DFT results

Within HSE06, hexagonal MgSr$_{5}$ (space group #189) (remark: doubtful: it includes the strain energy of another functional's geometry) is found to have a formation energy of 0.05 eV/atom.